Computed values

B substituting for Si (site 3 of 5) in GeSi5 (Cc) (1 in 60) was studied in HSE06, where its computed widest gap near the Fermi level equals 1.036 eV and its computed gap between filled and empty levels equals 0.000 eV.

Within rev-vdW-DF2, magnesium incorporated on the indium sublattice (Mg_{In}) in InSiTe3 (P-31m) (16.7% Mg) is found to have a computed widest gap near the Fermi level of 0.239 eV and a computed gap between filled and empty levels of 0.000 eV.

Within HISS, a neutral selenium-site vacancy (V_{Se}) in Y8GeSe3S3 (R-3m) (30-atom cell) is found to have a density of states within about 0.4 eV of the Fermi level of 0.373 states/eV per atom.

YH2Cl (P6/mmm) was studied in LDA, where its computed band gap equals 0.00 eV.

The (100) surface of In4AlAs2Sb3 (Imm2) (6.6 Å film) was studied in LDA, where its ionization potential equals 4.74 eV.

Within v2-sregTM, a (100) slab of Ca-Mg-Bi compound CaMgBi (I4/mmm) (9.0 Å film) is found to have a density of states within about 0.2 eV of the Fermi level of 0.345 states/eV per atom.

Within PBEsol, the (110) surface of CrCo5Ga4 (P4/mmm) (4.0 Å film) is found to have a work function of 4.73 eV.

Within r²SCAN+SOC, the (001) surface of Ta4Nb (I4/m) (11.5 Å film) is found to have a density of states within about 0.2 eV of the Fermi level of 1.010 states/eV per atom.